Computed values

DD-PBE0 on HSE06 geometries gives the Au_In defect in InP (charge +1, spin 3/2, about Td symmetry, nucleus: P with 1 Au at 2.45 Å and 3 In at 2.58 Å, 2.45 Å from the atom with the most spin, mean of 4 alike) (remark: the ground state is unsure; the isotropic part lacks core polarization) an A_iso(³¹P) of 46.5 MHz and a ³¹P anisotropic hyperfine coupling constant b (A∥ = a + 2b) of 24.4 MHz.
r2SCAN on HSE06 geometries predicts that Si on Ga's site next to a vacancy of Ga in zinc-blende GaP (F-43m) (charge -1, spin 1/2, about C1 symmetry, nucleus: P with 4 Ga at 2.36 to 2.40 Å, 3.84 Å from the atom with the most spin) (remark: the isotropic part lacks core polarization) has an A_iso(³¹P) of 50.3 MHz and a ³¹P anisotropic hyperfine coupling constant b (A∥ = a + 2b) of 17.6 MHz.
HSE06 predicts that the (Ti_Hf–P_Si) defect complex in hafnon (HfSiO4) (charge 0, spin 1/2, about C2v symmetry, nucleus: P with 4 O at 1.52 to 1.56 Å, part of the defect, 3.22 Å from the atom with the most spin) (remark: the isotropic part lacks core polarization) has an A_iso(³¹P) of -0.58 MHz and a ³¹P anisotropic hyperfine coupling constant b (A∥ = a + 2b) of -0.96 MHz.
HSE06 predicts that P on C's site next to interstitial O in 4H-SiC (P63mc) (4H polytype, charge 0, spin 1/2, on the quasi-cubic site of C, about C1 symmetry, nucleus: P with 1 O at 1.56 Å and 3 Si at 2.11 to 2.14 Å, part of the defect, 2.91 Å from the atom with the most spin) (remark: this charge is never the stable one; probably depends on the cell's size; sensitive to the k-mesh; the isotropic part lacks core polarization) has an A_iso(³¹P) of 121 MHz and a ³¹P anisotropic hyperfine coupling constant b (A∥ = a + 2b) of 16.7 MHz.
PBEsol on HSE06 geometries predicts that Ge on Si's site next to P on Si's site in beta-Si3N4 (P63/m) (charge 0, spin 1/2, about C1 symmetry, nucleus: P with 4 N at 1.57 to 1.67 Å, part of the defect, 3.07 Å from the atom with the most spin) (remark: this charge is never the stable one; the isotropic part lacks core polarization; in a test radical the isotropic part was over 25% off the all-electron value) has an A_iso(³¹P) of 162 MHz and a ³¹P anisotropic hyperfine coupling constant b (A∥ = a + 2b) of 18.4 MHz.
PBEsol on HSE06 geometries gives the (P_Si–F_O) defect complex in Si2N2O (#36) (charge -1, spin 1/2, about C1 symmetry, nucleus: P with 3 N at 1.74 to 2.13 Å and 1 Si at 2.49 Å, part of the defect and with the most spin) (remark: this charge is never the stable one; the isotropic part lacks core polarization; in a test radical the isotropic part was over 25% off the all-electron value) an A_iso(³¹P) of 198 MHz and a ³¹P anisotropic hyperfine coupling constant b (A∥ = a + 2b) of 167 MHz.